DFT results

Within r2SCAN+rVV10, a W atom (bonded to 6 F, and to As of the surface) of intact adsorbed WF6 on clean (110)-oriented GaAs surface (surface coverage 0.74 nm⁻²) is found to have a shortest W–F bond length of 1.85 angstrom, a W-F bond length (max) of 1.94 angstrom, a r(W_ads–As_surf) of 2.83 angstrom and a height along the surface normal, measured from the adsorbate-free slab's topmost heavy atom of 2.0 angstrom.